Simulation summary

## ZnInGaO4 (space group R3m), gold substitutional on indium (Au_In), in the growth that favours it most, with chemical potentials relative to the elements of 0 eV for Au and -2.98 eV for In
r²SCAN with HSE06 band edges results
remark: not checked against measurements
formation energy with Fermi level at valence band top (charge +2): -0.64 eV
formation energy with Fermi level at valence band top (charge +1): 0.68 eV
formation energy with Fermi level at valence band top (charge 0): 2.40 eV
formation energy with Fermi level at valence band top (charge -1): 5.21 eV
formation energy with Fermi level at valence band top (charge -2): 8.66 eV
formation energy with Fermi level in mid gap: 2.19 eV

## bare (010) surface of NiSi (space group Pnma, b < a and b < c), W atom (in Cl3OW; bonded to O and 3 Cl, and to Si of the surface) of reacted WOCl4 (split into Cl3OW (on Ni and Si) and Cl (on Si)), coverage 0.89 per nm²
RPBE ΔSCF on r²SCAN+rVV10 geometries results
remark: not checked against measurements; the thin slab distorts; the surface is metastable, as it has a lower form; other products may be lower; less sure for a transition metal in a compound
core-level W 4f7/2 binding-energy shift (relative to W bonded to O and 4 Cl in gaseous WOCl4, after adding the adsorbate-free surface's work function): -5.72 eV